Simulation summary

compound & symmetry & system & theory & remark & maximum saddle-point energy along the path, referenced to the guest atom on a substitutional site [eV] \\
\hline
cubic Ta & Im-3m & diffusion of interstitial Cr & optB86b-vdW on r2SCAN geometries & the same calculation in r2SCAN missed its lab check & 3.53 \\